Relaxed structures from a DFT study of Cu on Ge's site at the Lomer edge dislocation in Ge (Fd-3m)

They can include metastable forms and reference structures, such as a clean host or a free molecule. Learned potentials proposed many of the starting structures, and made any amorphous part.

The defect in the dipole's cell (CuGe559, charge -1), relaxed in r2SCAN:
560
Lattice="19.962 -20.1924 -2.0262 19.9653 20.1924 1.9898 0 0 16.0607" pbc="T T T"
Ge 20.046 -18.034 -0.018
Ge 18.166 -16.551 -0.019
Ge 22.151 -16.589 -0.022
Ge 20.491 -12.265 -0.02
Ge 24.502 -12.264 -0.025
Ge 16.588 -12.208 -0.016
Ge 12.654 -12.093 -0.013
Ge 14.658 -10.767 -0.014
Ge 18.561 -10.786 -0.018
Ge 22.5 -10.812 -0.024
Ge 26.57 -10.838 -0.027
Ge 8.646 -6.778 -0.007
Ge 12.639 -6.777 -0.011
Ge 16.521 -6.604 -0.015
Ge 20.407 -6.466 -0.022
Ge 24.442 -6.427 -0.026
Ge 28.567 -6.291 -0.028
Ge 32.665 -6.309 -0.03
Ge 10.642 -5.479 -0.009
Ge 6.782 -5.269 -0.007
Ge 14.505 -5.268 -0.011
Ge 18.357 -5.048 -0.019
Ge 22.352 -5 -0.024
Ge 34.823 -4.957 -0.032
Ge 26.413 -4.927 -0.028
Ge 30.629 -4.769 -0.028
Ge 9.399 -1.313 -0.009
Ge 11.892 -1.313 -0.009
Ge 5.636 -0.823 -0.004
Ge 15.654 -0.819 -0.014
Ge 1.606 -0.747 -0.002
Ge 19.695 -0.729 -0.019
Ge 37.496 -0.693 -0.036
Ge 27.736 -0.573 -0.028
Ge 33.389 -0.555 -0.032
Ge 23.81 -0.503 -0.043
Ge 24.131 -2.021 1.944
Ge 28.304 -1.952 1.943
Ge 25.079 2.078 1.862
Ge 19.683 -19.444 1.989
Ge 22.334 -15.153 1.986
Ge 18.353 -15.131 1.989
Ge 20.392 -13.695 1.986
Ge 24.424 -13.733 1.983
Ge 16.516 -13.58 1.992
Ge 10.638 -9.439 1.997
Ge 14.661 -9.426 1.993
Ge 18.565 -9.387 1.988
Ge 22.505 -9.355 1.982
Ge 26.574 -9.331 1.98
Ge 30.611 -9.329 1.978
Ge 8.628 -8.111 2
Ge 12.651 -8.111 1.996
Ge 16.587 -7.977 1.992
Ge 20.495 -7.902 1.983
Ge 24.506 -7.902 1.978
Ge 28.589 -7.815 1.977
Ge 10.645 -4.176 1.999
Ge 6.87 -3.907 2.001
Ge 14.419 -3.906 1.997
Ge 18.177 -3.628 1.986
Ge 22.191 -3.528 1.957
Ge 26.31 -3.456 1.977
Ge 34.956 -3.493 1.976
Ge 30.626 -3.244 1.991
Ge 8.872 -2.601 1.998
Ge 12.417 -2.602 1.999
Ge 5.193 -2.221 2.004
Ge 16.096 -2.217 1.994
Ge 20.056 -2.135 1.986
Ge 37.152 -2.113 1.972
Ge 32.985 -1.976 1.975
Ge 8.274 1.972 2.001
Ge 13.014 1.973 1.995
Ge 4.105 2.114 2.005
Ge 17.184 2.118 1.992
Ge 21.208 2.185 1.986
Ge 36.057 2.219 1.973
Ge 28.82 2.575 1.956
Ge 32.372 2.598 1.976
Ge 10.643 3.242 1.998
Ge 6.302 3.498 2.001
Ge 14.984 3.497 1.995
Ge 19.097 3.609 1.994
Ge 23.121 3.635 2.013
Ge 26.768 3.808 1.958
Ge 34.376 3.902 1.978
Ge 30.586 4.159 1.976
Ge 8.621 7.833 1.998
Ge 12.671 7.83 1.996
Ge 16.752 7.921 1.994
Ge 20.762 7.915 1.988
Ge 24.663 7.964 1.981
Ge 28.584 8.082 1.98
Ge 10.647 9.34 1.997
Ge 14.686 9.345 1.995
Ge 18.755 9.369 1.992
Ge 22.695 9.39 1.987
Ge 26.585 9.413 1.984
Ge 30.599 9.412 1.98
Ge 24.737 13.578 1.985
Ge 16.831 13.74 1.993
Ge 20.862 13.697 1.99
Ge 22.901 15.131 1.988
Ge 18.923 15.157 1.99
Ge 20.047 -18.034 3.997
Ge 22.151 -16.589 3.994
Ge 18.168 -16.549 3.997
Ge 20.491 -12.265 3.994
Ge 24.502 -12.264 3.99
Ge 16.588 -12.207 3.999
Ge 12.654 -12.094 4.001
Ge 14.658 -10.767 4
Ge 18.561 -10.786 3.995
Ge 22.5 -10.811 3.989
Ge 26.57 -10.839 3.987
Ge 8.646 -6.78 4.008
Ge 12.637 -6.781 4.006
Ge 16.521 -6.605 3.999
Ge 20.411 -6.459 3.979
Ge 24.437 -6.431 3.984
Ge 28.566 -6.296 3.986
Ge 32.668 -6.314 3.991
Ge 10.642 -5.479 4.006
Ge 6.783 -5.27 4.009
Ge 14.504 -5.27 4.005
Ge 18.358 -5.047 3.994
Ge 22.358 -4.991 3.972
Ge 34.822 -4.957 3.983
Ge 26.409 -4.936 3.979
Ge 30.629 -4.781 3.986
Ge 9.398 -1.313 4.006
Ge 11.89 -1.312 4.006
Ge 5.636 -0.823 4.011
Ge 15.653 -0.819 4.001
Ge 1.605 -0.746 4.013
Ge 19.694 -0.733 3.996
Ge 23.755 -0.673 3.993
Ge 37.493 -0.692 3.979
Ge 27.822 -0.56 3.964
Ge 33.386 -0.553 3.981
Ge 7.864 0.555 4.009
Ge 13.422 0.556 4.002
Ge 3.761 0.694 4.013
Ge 17.53 0.697 3.998
Ge 21.584 0.758 3.984
Ge 35.614 0.822 3.981
Ge 25.613 0.878 3.975
Ge 29.353 1.31 3.98
Ge 31.847 1.31 3.984
Ge 10.644 4.779 4.006
Ge 6.435 4.962 4.008
Ge 14.854 4.96 4.003
Ge 18.914 5.041 4
Ge 22.88 5.062 3.999
Ge 26.726 5.213 3.963
Ge 34.47 5.266 3.983
Ge 30.602 5.465 3.981
Ge 8.593 6.313 4.006
Ge 12.696 6.31 4.004
Ge 16.825 6.456 4.003
Ge 20.854 6.5 4.004
Ge 24.735 6.591 3.989
Ge 28.589 6.739 3.979
Ge 32.598 6.767 3.983
Ge 14.687 10.848 4.003
Ge 18.754 10.822 3.999
Ge 22.695 10.787 3.993
Ge 26.59 10.757 3.99
Ge 24.667 12.206 3.993
Ge 16.756 12.273 4.001
Ge 20.767 12.268 3.997
Ge 12.678 12.366 4.004
Ge 23.085 16.549 3.996
Ge 19.105 16.592 3.999
Ge 21.209 18.036 3.995
Ge 19.683 -19.443 6.004
Ge 22.334 -15.153 6.001
Ge 18.355 -15.13 6.005
Ge 20.393 -13.694 6.002
Ge 24.424 -13.732 5.998
Ge 16.518 -13.578 6.008
Ge 10.633 -9.449 6.016
Ge 14.66 -9.427 6.009
Ge 18.567 -9.383 5.999
Ge 22.504 -9.356 5.996
Ge 26.573 -9.333 5.994
Ge 30.61 -9.331 5.994
Ge 8.629 -8.112 6.017
Ge 12.648 -8.117 6.014
Ge 16.586 -7.977 6.007
Ge 20.498 -7.898 5.992
Ge 24.504 -7.904 5.993
Ge 28.587 -7.818 5.992
Ge 10.643 -4.177 6.014
Ge 6.87 -3.907 6.016
Ge 14.419 -3.907 6.012
Ge 18.175 -3.632 6.003
Ge 22.163 -3.586 5.995
Ge 26.279 -3.485 5.993
Ge 34.95 -3.493 5.991
Ge 30.61 -3.24 5.991
Ge 8.871 -2.601 6.014
Ge 12.415 -2.602 6.014
Ge 5.192 -2.222 6.019
Ge 16.095 -2.219 6.008
Ge 20.053 -2.146 6.001
Ge 24.079 -2.1 5.996
Ge 37.149 -2.111 5.987
Ge 28.245 -1.955 5.984
Ge 32.978 -1.969 5.989
Ge 8.274 1.972 6.016
Ge 13.015 1.972 6.01
Ge 4.105 2.114 6.02
Ge 17.188 2.114 6.006
Ge 21.21 2.156 5.998
Ge 25.15 2.21 6.008
Ge 36.059 2.221 5.988
Ge 28.83 2.597 5.99
Ge 32.378 2.599 5.992
Ge 10.643 3.241 6.013
Ge 6.302 3.498 6.016
Ge 14.986 3.496 6.01
Ge 19.104 3.602 6.004
Ge 23.086 3.645 6.005
Ge 26.824 3.898 6.001
Ge 34.38 3.905 5.992
Ge 30.603 4.171 5.994
Ge 8.62 7.833 6.013
Ge 12.671 7.83 6.012
Ge 16.752 7.922 6.01
Ge 20.757 7.925 6.008
Ge 24.667 7.967 5.997
Ge 28.585 8.08 5.989
Ge 10.647 9.34 6.012
Ge 14.686 9.345 6.011
Ge 18.752 9.375 6.01
Ge 22.696 9.391 6.001
Ge 26.59 9.416 5.999
Ge 30.599 9.411 5.991
Ge 24.737 13.577 6
Ge 16.831 13.741 6.009
Ge 20.863 13.696 6.005
Ge 22.902 15.13 6.003
Ge 18.923 15.157 6.006
Ge 20.047 -18.034 8.012
Ge 22.151 -16.588 8.009
Ge 18.168 -16.549 8.012
Ge 20.491 -12.264 8.01
Ge 24.501 -12.263 8.005
Ge 16.591 -12.202 8.014
Ge 12.654 -12.094 8.022
Ge 14.659 -10.766 8.018
Ge 18.566 -10.778 8.011
Ge 22.499 -10.81 8.006
Ge 26.569 -10.839 8.003
Ge 8.645 -6.78 8.025
Ge 12.636 -6.78 8.02
Ge 16.519 -6.606 8.015
Ge 20.398 -6.48 8.007
Ge 24.433 -6.442 8.004
Ge 28.562 -6.301 8.002
Ge 32.662 -6.308 8
Ge 10.641 -5.479 8.022
Ge 6.782 -5.27 8.024
Ge 14.502 -5.27 8.019
Ge 18.355 -5.051 8.012
Ge 22.34 -5.025 8.005
Ge 34.819 -4.955 7.999
Ge 26.405 -4.946 8.002
Ge 30.615 -4.771 8.001
Ge 9.398 -1.312 8.021
Ge 11.89 -1.312 8.021
Ge 5.635 -0.823 8.026
Ge 15.653 -0.82 8.015
Ge 1.605 -0.747 8.028
Ge 19.692 -0.742 8.012
Ge 23.736 -0.689 8.004
Ge 37.492 -0.692 7.995
Ge 27.834 -0.557 8.005
Ge 33.385 -0.553 7.998
Ge 7.864 0.555 8.024
Ge 13.423 0.555 8.018
Ge 3.76 0.694 8.028
Ge 17.531 0.696 8.014
Ge 21.576 0.753 8.008
Ge 25.61 0.829 8.01
Ge 35.615 0.823 7.996
Ge 29.359 1.316 8.003
Ge 31.852 1.314 8.002
Ge 10.645 4.778 8.02
Ge 6.435 4.962 8.023
Ge 14.855 4.959 8.017
Ge 18.92 5.033 8.013
Ge 22.89 5.057 8.012
Ge 26.745 5.259 8.009
Ge 34.472 5.268 8
Ge 30.608 5.47 8.004
Ge 8.593 6.313 8.021
Ge 12.697 6.309 8.019
Ge 16.829 6.452 8.016
Ge 20.858 6.496 8.014
Ge 24.734 6.602 8.009
Ge 28.608 6.765 8.009
Ge 32.604 6.771 8.001
Ge 14.687 10.847 8.02
Ge 18.752 10.827 8.016
Ge 22.698 10.785 8.01
Ge 26.593 10.755 8.009
Ge 24.669 12.205 8.009
Ge 16.754 12.276 8.017
Ge 20.769 12.267 8.012
Ge 12.679 12.363 8.021
Ge 23.084 16.549 8.011
Ge 19.102 16.592 8.014
Ge 21.207 18.036 8.01
Ge 19.683 -19.444 10.02
Ge 22.334 -15.153 10.017
Ge 18.354 -15.13 10.02
Ge 20.392 -13.694 10.018
Ge 24.424 -13.732 10.013
Ge 16.518 -13.577 10.021
Ge 10.638 -9.438 10.033
Ge 14.661 -9.425 10.026
Ge 18.567 -9.385 10.024
Ge 22.504 -9.357 10.015
Ge 26.573 -9.334 10.012
Ge 30.611 -9.331 10.008
Ge 8.627 -8.111 10.033
Ge 12.651 -8.11 10.029
Ge 16.587 -7.976 10.025
Ge 20.497 -7.901 10.022
Ge 24.505 -7.905 10.015
Ge 28.587 -7.819 10.011
Ge 10.643 -4.176 10.029
Ge 6.87 -3.907 10.031
Ge 14.419 -3.906 10.026
Ge 18.175 -3.633 10.019
Ge 22.161 -3.589 10.013
Ge 26.278 -3.487 10.011
Ge 34.949 -3.493 10.007
Ge 30.61 -3.241 10.012
Ge 8.871 -2.601 10.029
Ge 12.415 -2.602 10.029
Ge 5.192 -2.221 10.034
Ge 16.096 -2.219 10.023
Ge 20.053 -2.147 10.021
Ge 24.076 -2.104 10.01
Ge 37.149 -2.111 10.002
Ge 28.246 -1.957 10.024
Ge 32.977 -1.969 10.007
Ge 8.274 1.972 10.031
Ge 13.015 1.972 10.025
Ge 4.105 2.114 10.035
Ge 17.187 2.114 10.021
Ge 21.209 2.155 10.02
Ge 25.15 2.208 10.012
Ge 36.059 2.221 10.004
Ge 28.831 2.595 10.017
Ge 32.378 2.598 10.014
Ge 10.643 3.241 10.028
Ge 6.302 3.498 10.031
Ge 14.986 3.496 10.025
Ge 19.103 3.602 10.022
Ge 23.085 3.643 10.02
Ge 26.824 3.896 10.019
Ge 34.38 3.906 10.008
Ge 30.603 4.17 10.013
Ge 8.62 7.833 10.028
Ge 12.671 7.829 10.026
Ge 16.754 7.92 10.022
Ge 20.759 7.923 10.019
Ge 24.668 7.966 10.022
Ge 28.583 8.076 10.029
Ge 10.646 9.339 10.027
Ge 14.688 9.342 10.024
Ge 18.752 9.373 10.021
Ge 22.696 9.39 10.02
Ge 26.59 9.415 10.019
Ge 30.598 9.409 10.021
Ge 24.737 13.578 10.016
Ge 16.828 13.742 10.025
Ge 20.862 13.697 10.02
Ge 22.9 15.131 10.018
Ge 18.922 15.157 10.021
Ge 20.046 -18.034 12.027
Ge 18.166 -16.55 12.027
Ge 22.151 -16.589 12.024
Ge 20.491 -12.265 12.026
Ge 24.502 -12.264 12.021
Ge 16.588 -12.207 12.031
Ge 12.654 -12.093 12.036
Ge 14.658 -10.767 12.033
Ge 18.562 -10.785 12.029
Ge 22.5 -10.812 12.024
Ge 26.57 -10.839 12.02
Ge 8.646 -6.778 12.04
Ge 12.64 -6.777 12.036
Ge 16.522 -6.604 12.033
Ge 20.409 -6.464 12.033
Ge 24.438 -6.434 12.023
Ge 28.566 -6.298 12.017
Ge 32.669 -6.315 12.01
Ge 10.642 -5.478 12.037
Ge 6.782 -5.269 12.039
Ge 14.505 -5.267 12.035
Ge 18.358 -5.048 12.029
Ge 22.355 -4.999 12.036
Ge 34.822 -4.957 12.014
Ge 26.41 -4.939 12.026
Ge 30.629 -4.782 12.016
Ge 9.398 -1.312 12.037
Ge 11.89 -1.312 12.036
Ge 5.636 -0.823 12.042
Ge 15.653 -0.819 12.03
Ge 1.605 -0.747 12.043
Ge 19.693 -0.734 12.027
Ge 23.751 -0.682 12.012
Ge 37.493 -0.692 12.01
Ge 27.824 -0.564 12.045
Ge 33.386 -0.553 12.016
Ge 7.864 0.555 12.039
Ge 13.422 0.556 12.033
Ge 3.76 0.694 12.043
Ge 17.529 0.698 12.03
Ge 21.582 0.756 12.034
Ge 35.614 0.822 12.011
Ge 25.61 0.866 12.044
Ge 29.354 1.308 12.026
Ge 31.848 1.311 12.021
Ge 10.643 4.779 12.035
Ge 6.435 4.962 12.039
Ge 14.853 4.96 12.032
Ge 18.913 5.04 12.027
Ge 22.882 5.058 12.026
Ge 34.471 5.268 12.016
Ge 30.602 5.463 12.026
Ge 8.592 6.313 12.036
Ge 12.695 6.31 12.034
Ge 16.825 6.456 12.03
Ge 20.854 6.497 12.024
Ge 24.736 6.588 12.031
Ge 28.587 6.733 12.041
Ge 32.599 6.767 12.019
Ge 14.688 10.845 12.03
Ge 18.754 10.822 12.031
Ge 22.695 10.787 12.027
Ge 26.59 10.757 12.026
Ge 24.667 12.206 12.024
Ge 16.756 12.273 12.031
Ge 20.767 12.268 12.027
Ge 12.68 12.362 12.031
Ge 23.084 16.549 12.026
Ge 19.102 16.592 12.029
Ge 21.207 18.036 12.026
Ge 26.722 5.203 12.06
Ge 19.685 -19.444 14.035
Ge 22.334 -15.154 14.032
Ge 18.353 -15.131 14.035
Ge 20.392 -13.695 14.033
Ge 24.424 -13.733 14.029
Ge 16.515 -13.581 14.038
Ge 10.638 -9.439 14.045
Ge 14.661 -9.425 14.04
Ge 18.566 -9.387 14.037
Ge 22.506 -9.356 14.03
Ge 26.574 -9.331 14.027
Ge 30.611 -9.33 14.024
Ge 8.627 -8.111 14.047
Ge 12.651 -8.111 14.043
Ge 16.587 -7.977 14.039
Ge 20.496 -7.902 14.035
Ge 24.506 -7.903 14.031
Ge 28.589 -7.815 14.027
Ge 10.645 -4.176 14.044
Ge 6.87 -3.906 14.046
Ge 14.421 -3.904 14.042
Ge 18.177 -3.628 14.036
Ge 22.185 -3.539 14.046
Ge 26.309 -3.46 14.024
Ge 34.956 -3.493 14.021
Ge 30.626 -3.247 14.012
Ge 8.872 -2.601 14.044
Ge 12.417 -2.602 14.044
Ge 5.192 -2.221 14.049
Ge 16.097 -2.216 14.039
Ge 20.056 -2.137 14.037
Ge 37.152 -2.113 14.017
Ge 32.985 -1.976 14.021
Ge 8.273 1.972 14.047
Ge 13.013 1.973 14.04
Ge 17.181 2.117 14.037
Ge 21.2 2.184 14.031
Ge 36.057 2.22 14.02
Ge 32.374 2.598 14.03
Ge 10.642 3.242 14.043
Ge 6.302 3.498 14.046
Ge 14.982 3.497 14.04
Ge 19.093 3.61 14.033
Ge 23.116 3.631 14.017
Ge 34.377 3.903 14.021
Ge 30.587 4.159 14.032
Ge 8.62 7.833 14.044
Ge 12.671 7.83 14.041
Ge 16.752 7.92 14.039
Ge 20.762 7.915 14.037
Ge 24.663 7.963 14.036
Ge 28.584 8.082 14.035
Ge 10.647 9.34 14.043
Ge 14.686 9.345 14.04
Ge 18.755 9.369 14.038
Ge 22.695 9.389 14.033
Ge 26.585 9.413 14.033
Ge 30.599 9.412 14.03
Ge 24.737 13.579 14.031
Ge 16.831 13.74 14.038
Ge 20.862 13.697 14.035
Ge 22.901 15.131 14.033
Ge 18.923 15.157 14.036
Ge 24.122 -2.038 14.057
Ge 28.304 -1.956 14.067
Ge 4.104 2.114 14.05
Ge 28.823 2.572 14.051
Ge 26.767 3.796 14.073
Ge 25.071 2.063 14.153
Ge 13.423 0.557 16.048
Ge 17.53 0.701 16.044
Ge 21.576 0.784 16.038
Cu 25.762 0.799 16.044
Ge 35.616 0.818 16.026
Ge 29.351 1.241 16.034
Ge 31.847 1.302 16.033
Ge 14.853 4.96 16.048
Ge 18.915 5.039 16.044
Ge 22.891 5.029 16.043
Ge 26.727 5.217 16.041
Ge 34.47 5.264 16.03
Ge 30.603 5.466 16.034
Ge 12.696 6.31 16.049
Ge 16.827 6.455 16.047
Ge 20.866 6.484 16.043
Ge 24.728 6.584 16.039
Ge 28.591 6.741 16.038
Ge 32.601 6.766 16.032
Ge 14.687 10.848 16.048
Ge 18.755 10.821 16.045
Ge 22.695 10.786 16.04
Ge 26.59 10.757 16.038
Ge 24.667 12.206 16.038
Ge 16.756 12.273 16.046
Ge 20.767 12.268 16.042
Ge 12.678 12.366 16.049
Ge 23.085 16.55 16.041
Ge 19.105 16.592 16.044
Ge 21.209 18.036 16.041
Ge 7.865 0.555 16.055
Ge 3.761 0.694 16.058
Ge 10.644 4.779 16.05
Ge 6.435 4.962 16.054
Ge 8.592 6.313 16.052
